Calculations on LaPS4 (space group Pnna) with r2SCAN+rVV10 yield a crystal density of 3.60 g/cm³ and a cohesive energy of the solid of 4.62 eV per atom.
Calculations on Ruddlesden–Popper Nb2SrLi2O7 (space group I4/mmm) with r²SCAN yield an ion-clamped dielectric constant (r²SCAN) of 4.68.